| Compound | Space group | Case | Method | Remark | Result |
|---|---|---|---|---|---|
| Ni3Si | Pm-3m | L12, (111)[11-2] shear, remaining stress components relaxed to zero | r2SCAN meta-GGA | this method missed its lab check; in r2SCAN an instability sets in before the peak | τ_ideal (true shear stress, first peak) 8.85 GPa; theoretical strength as a fraction of the shear modulus (τ_th/μ) 0.087 |
| bare monoclinic ZrO2(-111) substrate | - | ordered monolayer of the carboxylic acid C7H5F9O2 (R-COOH → RCOO* + H*, R = 1H,1H,2H,2H-perfluorohexyl, H* on a surface anion), grafting density 2.25 molecules/nm², 1 per simulation cell | rev-vdW-DF2 | not checked against measurements | monolayer formation energy per molecule from the uncoated substrate and the vapor (negative values favorable) -2.76 eV; energy change per unit area on reaction of the gas with the uncoated surface (negative if energy is released) -6.2 eV/nm² |
| tin cluster containing 4 atoms, supported on silver(111) | - | no reaction with the surface | DFT (PBEsol) | the same calculation in r2SCAN+rVV10 missed its lab check | E(heaped or upright) − E(flat-lying) 0.75 eV |
| cubic BN (F-43m) with Si on 3.12% of the N sites (2.7×10²¹ cm⁻³) | - | periodic array of neutral dopants, at the undoped r2SCAN lattice, site symmetry 3m, no spin-orbit coupling | r2SCAN meta-GGA | not checked against measurements; another form is close in energy, and other methods may prefer it | calculated first moment of the majority-spin Si p-derived in-gap band, measured from the VBM 1.76 eV; calculated bottom of the majority-spin Si p level in the gap above the valence band edge 1.33 eV; calculated top of the majority-spin Si p impurity band in the band gap, measured from the valence band maximum 1.93 eV; electron occupancy of the spin-up (majority) Si p level in the gap 100 %; Si character of the majority-spin Si p level in the band gap 26 % |